Computed values

| crystal | symmetry | theory | remark | result | measured |
|---|---|---|---|---|---|
| 1T-titanium disulphide | - | r²SCAN+rVV10 | - | E<sub>form</sub> -1.5 eV atom⁻¹ | formation enthalpy -407.1 kJ/mol (A (low-temperature solid), 298 K) |
| BeICl | Pna2<sub>1</sub> | r²SCAN+rVV10 | - | atomic volume 27 A^3/atom | - |
| LiAuSe | Fddd | HSE06 | - | theoretical minimum direct energy gap 2.48 eV; theoretical E<sub>gap</sub> with SO coupling 2.13 eV | - |
| RbTlI4 | I4mm | r²SCAN | without LO-TO splitting | highest optical phonon frequency at Γ 159 cm⁻¹ | - |
| Na<sub>6</sub>CdTe<sub>4</sub> | P6<sub>3</sub>mc | r²SCAN+rVV10, for one domain at 0 K | - | magnitude of the longitudinal piezoelectric coefficient d<sub>33</sub> along c 21.9 pC/N | - |
| LiAlP<sub>2</sub>S<sub>6</sub> | P-31c | HSE06 | - | theoretical bandgap energy 3.7 eV | - |
| SrThAs2 | R-3m | r²SCAN | without LO-TO splitting | highest optical phonon frequency at Γ 174 cm⁻¹ | - |
| ZrNiP | P6<sub>3</sub>/mmc | PBEsol | - | ρ<sub>el</sub>-ph (T = 300 K, lowest-resistivity direction) 31.60 micro-ohm cm; ρ<sub>max</sub>/ρ<sub>min</sub> over crystal directions 1.29; ρ<sub>ph</sub>(77 K) from Ziman's resistivity formula 4.61 micro-ohm cm; phonon-limited TCR at 300 K 0.38 % per K; Drude scattering time τ at 300 K 7.7 fs; ħω_p (PBEsol) 4.14 eV | - |
| Zr<sub>3</sub>Nb<sub>2</sub>Si<sub>3</sub>C | Pc | r²SCAN | - | E<sub>form</sub> -0.7 eV atom⁻¹ | - |
| InPS4 | I-4 | the Wannier-Mott model (on r²SCAN's masses and permittivity) | - | exciton radius in the hydrogenic Wannier-Mott model 8.5 Å; E<sub>b</sub> (Wannier-Mott) 0.156 eV | - |
| LiGaGe<sub>2</sub>N<sub>4</sub> | I-4 | r²SCAN+rVV10 | - | crystallographic density D<sub>x</sub> 5.33 g/cm3; energy above the convex hull of competing phases 5 meV/atom; cohesive energy of the solid 4.55 eV atom⁻¹ | - |
| cadmium hexacyanoosmate(II) (Cd2Os(CN)6) | No. 162 | r²SCAN, of the electrons alone, at long wavelengths | - | birefringence δ 0.139; n 1.955 | - |